Simulation summary

Compound, Symmetry, Case, Theory, Remark, Result
TaMoReS6, -, "Mo_S^× (next to 1 Re and 2 Ta) in a sheet, supercell of 27 atoms", DFT (PBEsol), -, net spin magnetic moment per cell 2 Bohr magnetons; maximum spin magnetic moment on a single atom 1.422 Bohr magnetons
Li6AsSb, P-6m2, "V_Li^× (next to 3 Sb), supercell of 24 atoms", AM05, doubtful, net spin magnetic moment per cell 0.088 Bohr magnetons; maximum spin magnetic moment on a single atom 0.018 Bohr magnetons
Rb4CuSi2O7, P-1, "V_O^× (site 3 of 4), supercell of 28 atoms", optPBE-vdW, -, net spin magnetic moment per cell 2.001 Bohr magnetons; maximum spin magnetic moment on a single atom 0.529 Bohr magnetons
HfZr2CrN4, I-4m2, "V_Hf^×, supercell of 32 atoms", HSE06 hybrid DFT, doubtful, net spin magnetic moment per cell 12.83 Bohr magnetons
Y4Sc3InN8, P2/m, "V_Sc^× (site 1 of 2), supercell of 32 atoms", vdW-DF-cx, "doubtful: the moment doesn't fit the electron count, so bands are partly filled on this k-mesh", net spin magnetic moment per cell 2.163 Bohr magnetons; maximum spin magnetic moment on a single atom 0.249 Bohr magnetons
delafossite ScCuO2, R-3m, "Mo_Sc, 1 out of 7", r2SCAN meta-GGA, doubtful, net spin magnetic moment per cell 3 Bohr magnetons; maximum spin magnetic moment on a single atom 2.428 Bohr magnetons
Fr2NaFeCl6, Fm-3m, "Ti_Fe, 1 out of 4", MS1, "doubtful: the moment doesn't fit the electron count, so bands are partly filled on this k-mesh", net spin magnetic moment per cell 14.31 Bohr magnetons; maximum spin magnetic moment on a single atom 3.959 Bohr magnetons
CuAu-type CuInS2, -, "Fe_Cu, 1 out of 8", r2SCAN+rVV10, -, net spin magnetic moment per cell 3.074 Bohr magnetons; maximum spin magnetic moment on a single atom 2.777 Bohr magnetons
MnFeSi4, P4/mmm, "Pb substituting for Si (next to 4 Mn and 1 Si), 1 in 36", rev-vdW-DF2, doubtful, net spin magnetic moment per cell 6.016 Bohr magnetons
chalcopyrite AgInSe2, -, "Mo_In, 1 out of 8", r2SCAN meta-GGA, -, net spin magnetic moment per cell 1.074 Bohr magnetons; maximum spin magnetic moment on a single atom 0.907 Bohr magnetons
trirutile WV2O6, -, "Ta_W, 1 out of 4", HISS, -, net spin magnetic moment per cell 15 Bohr magnetons; maximum spin magnetic moment on a single atom 1.648 Bohr magnetons
MgCd2ZnTe4, Pm, "Sb_Zn, 1 out of 4", PBEsol+D3(BJ), doubtful, net spin magnetic moment per cell 0.000 Bohr magnetons; maximum spin magnetic moment on a single atom 0.000 Bohr magnetons